First-principles data

- Co-Cu-In compound CoCuIn2 (space group #187), external pressure of 12 GPa: DFT-PBEsol calculated band gap E_g 0.00 eV